DFT results

| Compound | Space group | Functional | E_g (r2SCAN, no SOC) [eV] |
|---|---|---|---|
| CdPbCa2Cl8 | #10 | DFT-r2SCAN | 4.35 |
| Hf3Ca2S8 | #12 | DFT-r2SCAN | 1.90 |
| K2S2O5 | #11 | DFT-r2SCAN | 3.78 |
| cubic CsPbBr3 | Pm-3m | DFT-r2SCAN | 1.92 |